Crystal  Symmetry  Case  Functional  Remark  Result
Bi1 Sc1 Zr1  -  (001)-oriented slab, around 8 Å in thickness, indices relative to the ordered structure's axes, outermost Sc exchanged for Hf  optB88-vdW  -  near-Fermi-level density of states (DOS, window half-width ≈ 0.2 eV) 1.074 states/eV per atom
Mg1 S3 Sr2  P-3m1  (10-10) surface, 14.0 Å thin film  DFT-PBEsol  -  EA 2.79 eV
Bi2Te3-type In2Te3  -  Y_In, site fraction 1/14  DFT (r2SCAN)  doubtful: the cells may differ in a second way, such as a distortion that only some of them made, so their differences needn't come from the stated change  near-Fermi-level density of states (DOS, window half-width ≈ 0.4 eV) 0.157 states/eV per atom
Co1 Hf1 Sc1 Zn1  P4mm  -  DFT (r2SCAN)  -  ΔH_f -0.36 eV/atom
Ga1 P3 Se4 Y8  R-3m  -  vdW-DF3-opt2  -  near-Fermi-level density of states (DOS, window half-width ≈ 0.4 eV) 0.307 states/eV per atom
Al1 La1 Mg1 Pd2  P4/nmm  (100) surface, 12.8 Å thin film  DFT (r2SCAN)  -  average nearest-neighbor distance 2.671 Å; film thickness measured between the outermost atomic centers 11.05 Å; shortest interatomic distance d_min 2.451 Å
Ag2 Al1 Y3  P-3m1  neutral V_Ag, 36-atom host supercell  DFT (r2SCAN)  -  mean outward displacement of first-shell atoms from the defect site -0.022 Å; greatest distance moved by any host atom 0.118 Å
Ir8In  I4/mmm  Cu substituting for Ir (next to 2 In and 10 Ir), 1 in 24  DFT-PBEsol  -  ΔE_sub 0.09 eV
Ba1 O3 Ti1  Pm  Ge_O (next to 1 Ti), site fraction 1/18  DFT-PBEsol  -  a-axis lattice constant 4.441 Å; b-axis lattice constant 3.872 Å; unit-cell parameter c 4.073 Å; mean distance between the dopant and the closest atom 2.393 Å; relative change in volume per atom 10.64 %
Sc3Ga3Al2N8  Cmm2  neutral Ga vacancy (site 2 of 2), 32-atom cell  DFT (LDA)  doubtful: the moment doesn't fit the electron count, so bands are partly filled on this k-mesh  total magnetization of the cell 1.422 μ_B; largest on-site spin moment 0.487 μ_B
Fe2 Pd1  Fd-3m  -  DFT (r2SCAN)  -  near-Fermi-level density of states (DOS, window half-width ≈ 0.4 eV) 0.524 states/eV per atom; spin polarization near E_F -49.63 %; largest on-site spin moment 2.864 μ_B
Au1 Ho1 Ni4  F-43m  Fe_Ni, with 25% iron  DFT-PBEsol  doubtful  near-Fermi-level density of states (DOS, window half-width ≈ 0.4 eV) 1.302 states/eV per atom; spin polarization near E_F -71.12 %; total magnetization of the cell 7.559 μ_B
Co3 Fe5 Pd2  P4/mmm  -  PET-OMat-S (machine-learned potential)  -  ΔH_f -0.04 eV/atom
PtB  -  (100) film, about 8 Å thick  HSE12  -  calculated VBM–CBM gap 0.00 eV
LaPtAuSi2  P4/nmm  (100) surface, 12.9 Å film  HISS+SOC  -  calculated VBM–CBM gap 0.00 eV
Mg1 Nb2 Rh3  P4/mmm  (110) surface, 6.2 Å thin film  BEEF-vdW  -  workfunction 4.62 eV
LuTeH  P-6m2  (11-20) surface, 5.8 Å film  DFT (r2SCAN)  -  IP 4.68 eV
At2 Cd1  R-3m  2D form, 3L  r²SCAN+D3(BJ)  -  cleavage energy 0.22 J m⁻²
NaAgAl2Se4  I-4  -  hybrid DFT (HSE06)  -  average volume per atom 25.6 Å³ per atom
Ag1 Ge4 Ir3 La2  C222  neutral Ge_Ir (4-fold site), 30-atom host supercell  hybrid DFT (HSE06)  -  near-Fermi-level density of states (DOS, window half-width ≈ 0.4 eV) 0.407 states/eV per atom
ordered In0.5Ga0.25Al0.25P  Pc  neutral In_Al, 32 atoms per supercell, pure elements as reference  r²SCAN+D3(BJ)-ATM  -  E_f 0.64 eV
Ga4 Pt3 Ru1 Y2  P-4m2  neutral Ru_Pt (5-fold site), 40-atom host supercell  r²SCAN+SOC  -  near-Fermi-level density of states (DOS, window half-width ≈ 0.4 eV) 0.474 states/eV per atom
Au1 Ga2 Pt2  P4/mbm  (100) surface, 7.4 Å thin film  hybrid DFT (HSE06)  -  near-Fermi-level density of states (DOS, window half-width ≈ 0.2 eV) 0.276 states/eV per atom
In5P3As2  R-3m  (11-20) surface, 7.8 Å film  DFT (r2SCAN)  -  workfunction 4.86 eV